{"formula": "ZnCdTi4O10", "sg": "Amm2", "xc": "GFN1-xTB (tight binding)", "theoretical bandgap energy [eV]": 1.4}
{"formula": "PtAu2Cu", "sg": "Cmmm", "xc": "r2SCAN", "ρ [g cm⁻³]": 17.37, "average nearest-neighbor distance [angstrom]": 2.777, "lattice constant a [angstrom]": 5.613, "unit-cell parameter b [angstrom]": 7.581, "length of lattice vector c [angstrom]": 2.932, "mean bond length between the Au site and its 12 nearest neighbours [angstrom]": 2.808}
{"formula": "Cu1 Sn2", "sg": "R3̄m, #166", "case": "cell parameters taken from AuSn₂", "xc": "WC", "density of states N(E) averaged over approximately EF ± 0.2 eV [states/eV per atom]": 0.504}
{"formula": "Ac1 In1 Se2", "sg": "R3̄m, #166", "xc": "PBE0-1/3", "theoretical smallest direct gap [eV]": 2.919}